Calculated properties

Formula  Space group  System  Method  Remark  Result
orthorhombic Co2TaZr2Si3  Cmc21, #36  -1.6% (001) biaxial strain  PET-OMat-S (machine-learned potential)  -  energy difference ΔE with respect to the unstrained lattice 8.596 meV atom⁻¹; average in-plane stress (tensile positive) -5.797 GPa
trigonal Au2V6NaO12  P-3, #147  -  r²SCAN  -  net magnetic moment μ 0.4 Bohr magnetons per atom
trigonal In2AsSb  P3m1, #156  -  PET-OMAD-S (machine-learned potential)  without LO-TO splitting  ω_max(Γ) 198 cm⁻¹
tetragonal MgNaKF4  I4mm, #107  -  SevenNet-l3i5 (machine-learned potential)  -  lowest ω_opt(Γ) (< 0 if imaginary) -65.67 cm⁻¹
cubic AlCo2Mo  Fm-3m, #225  -1.5% [001] uniaxial strain  LDA  -  density 8.360 g cm⁻³; average distance from each atom to its closest neighbor 2.495 Å; shortest bond length from Al to its first coordination sphere 2.495 Å; first-shell Al bond distance (max.) 2.495 Å; ⟨ε⊥⟩ 0.749 %
tetragonal SnPbK2H6  P4/mmm, #123  -  r²SCAN  -  density 3.983 g cm⁻³; average distance from each atom to its closest neighbor 2.348 Å; lattice constant a 4.421 Å; lattice constant c 8.748 Å; mean distance d_avg of the 2 nearest atoms from the H site 2.203 Å
orthorhombic CdBeSeS  Pmm2, #25  -  SevenNet-l3i5 (machine-learned potential)  -  GH 23.96 GPa; modulus of elasticity (Hill average) 63.77 GPa
Th2Pd  I4/mcm  on the lattice of Th2Cu  r2SCAN+SOC  doubtful  density of states within about 0.2 eV of the Fermi energy 1.024 states/eV per atom
tetragonal In2BAlSb4  P-4m2, #115  -  vdW-DF-cx  -  volume per atom 29 Å^3/atom
cubic Pd2CoFe  Fm-3m, #225  -  r²SCAN  doubtful: it includes the strain energy of another functional's geometry  enthalpy of formation 0.1 eV/atom
trigonal AlCuCo  P3m1, #156  -  PBE  -  volume per atom 12 Å^3/atom
tetragonal WSO6  P4/mmm, #123  -  PBEsol  doubtful  density of states within about 0.2 eV of the Fermi energy 0.086 states/eV per atom
cubic titanium orthosilicate (TiSiO4)  F-43m, #216  in the unit cell of SnSiO4  LDA  -  GH 31.04 GPa; modulus of elasticity (Hill average) 83.56 GPa; C11 119.5 GPa; C12 75.70 GPa; C44 39.25 GPa
hexagonal AlCd2Ca2As  P-6, #174  +0.5% (0001) biaxial strain  PBEsol  -  out-of-plane strain ε⊥ for the (0001) orientation -0.489 %
cubic Co4MoNb  F-43m, #216  -  SevenNet-0 (machine-learned potential)  -  volume per atom 12 Å^3/atom
Ba2ZrTiO6  Fm-3m  -  MACE-MPA-0 (machine-learned potential)  -  lowest ω_opt(Γ) (< 0 if imaginary) 59.30 cm⁻¹
orthorhombic CuK2As  Cmcm, #63  at 1.5 GPa  PBE  without LO-TO splitting  ω_max(Γ) 277 cm⁻¹
trigonal Sn4S7Se  P3m1, #156  -  SevenNet-l3i5+D3(BJ) (machine-learned potential)  without LO-TO splitting  ω_max(Γ) 334 cm⁻¹
monoclinic GaLiCs2H4F2  C2/m, #12  [001] axis strained by +2%, remaining dimensions unchanged  GLLB-SC  doubtful  hole conductivity effective mass (directional harmonic mean) 1.587 m_0
tetragonal Ge3Si  P-4m2, #115  -  PBE  doubtful: the gap is so narrow that the bands may be crossed or inverted  calculated minimum direct energy gap 0.352 eV
trigonal Sn2S3Se  P3m1, #156  +1.5% (11-20) biaxial strain  PBE+D3(BJ)  -  out-of-plane strain ε⊥ for the (11-20) orientation -0.518 %
monoclinic Lu2YLaO6  Pm, #6  +1% [100] uniaxial strain  HSE06@PBE  -  calculated minimum direct energy gap 5.360 eV
trigonal selenium (Se)  P3121, #152  -1.2% (0001) biaxial strain  revPBE+D3(BJ)  -  lowest ω_opt(Γ) (< 0 if imaginary) 138.1 cm⁻¹
orthorhombic SnZrPb2O6  Pmm2, #25  -0.5% (001) biaxial strain  PET-OMAD-S (machine-learned potential)  -  volume per atom 14 Å^3/atom
GaSbTe3  -  sheet  PBEsol  -  enthalpy of formation -0.1 eV/atom
Ti2HfCN2  I4/mmm  -3% uniaxial strain along [001]  r²SCAN  -  volume per atom 10 Å^3/atom
hexagonal InTiMgC  P-6m2, #187  in the unit cell of MgZrInC  r²SCAN  -  average distance from each atom to its closest neighbor 2.476 Å; mean distance d_avg of the 3 nearest atoms from the Ti site 2.134 Å
CdCl2-type NiCl2  R-3m  +2% biaxial strain in the (0001) plane, other dimensions held  r2SCAN+rVV10  -  average distance from each atom to its closest neighbor 2.408 Å; shortest bond length from Ni to its first coordination sphere 2.408 Å; first-shell Ni bond distance (max.) 2.408 Å
monoclinic ZnSn7O8  Cm, #8  -  rev-vdW-DF2  -  density 6.223 g cm⁻³; average distance from each atom to its closest neighbor 2.138 Å; lattice constant a 5.223 Å; lattice parameter b 4.487 Å; lattice constant c 23.44 Å; β angle of the conventional unit cell 95.60 deg
orthorhombic Si8CGe7  Amm2, #38  -2% [100] uniaxial strain  PBEsol  -  volume per atom 19 Å^3/atom
monoclinic Bi2Al2Au  C2/c, #15  +0.5% [001] uniaxial strain  PBEsol  -  first-shell Al bond distance (max.) 2.600 Å; ⟨ε⊥⟩ -0.159 %
trigonal GaScCu2O4  P-3m1, #164  -  PBE+U  -  calculated minimum direct energy gap 2.070 eV